First-principles data

According to HSE06, CoMnAlO4 (space group P4_122) has a max. abs. magnetic moment per Mn atom (within atomic spheres) of 3.35 μ_B and a max. abs. magnetic moment per Co atom (within atomic spheres) of 2.51 μ_B.
According to HSE06, KRaUO4 (space group I4mm) has a max. abs. magnetic moment per U atom (within atomic spheres) of 0.84 μ_B.
According to HSE06, Rb2Cu3PdF12 (space group R-3m) has a max. abs. magnetic moment per Cu atom (within atomic spheres) of 0.82 μ_B.
According to HSE06, Sr6Cr2RuO12 (space group P-1) has a max. abs. magnetic moment per Cr atom (within atomic spheres) of 2.02 μ_B, a max. abs. magnetic moment per Ru atom (within atomic spheres) of 1.55 μ_B and a max. abs. magnetic moment per O atom (within atomic spheres) of 0.14 μ_B.
According to HSE06, Rb3As2 (space group C2/c) has a max. abs. magnetic moment per As atom (within atomic spheres) of 0.16 μ_B.
At the HSE06 level, MnVI4 (space group P2/m) shows a max. abs. magnetic moment per Mn atom (within atomic spheres) of 4.62 μ_B and a max. abs. magnetic moment per V atom (within atomic spheres) of 2.70 μ_B.
According to HSE06, CeNiGe (space group P6_3/mmc) has a max. abs. magnetic moment per Ce atom (within atomic spheres) of 1.03 μ_B, a max. abs. magnetic moment per Ni atom (within atomic spheres) of 0.40 μ_B and a max. abs. magnetic moment per Ge atom (within atomic spheres) of 0.11 μ_B.
At the HSE06 level, CuFe2(PO4)3 (space group R-3c) shows a max. abs. magnetic moment per Fe atom (within atomic spheres) of 4.00 μ_B and a max. abs. magnetic moment per Cu atom (within atomic spheres) of 1.03 μ_B.
According to HSE06, Ba5Pt2GaO11 (space group Pnma) has a max. abs. magnetic moment per Pt atom (within atomic spheres) of 0.33 μ_B and a max. abs. magnetic moment per O atom (within atomic spheres) of 0.20 μ_B.
According to HSE06, Ag4Mo2O9 (space group P-1) has a max. abs. magnetic moment per Ag atom (within atomic spheres) of 0.18 μ_B and a max. abs. magnetic moment per O atom (within atomic spheres) of 0.11 μ_B.
At the HSE06 level, AlTi2O4 (space group I-4) shows a max. abs. magnetic moment per Ti atom (within atomic spheres) of 0.91 μ_B.
At the HSE06 level, C12H14Cl4CuF2N2 (space group P2_1/c) shows a max. abs. magnetic moment per Cu atom (within atomic spheres) of 0.66 μ_B.